[r2SCAN] Mg3ZnCd4S8 (Pm) (remark: doubtful: it includes the strain energy of another functional's geometry): mixing enthalpy with respect to Pm Mg3Zn5S8 and Pm Mg3Cd5S8 = 8.028 meV atom⁻¹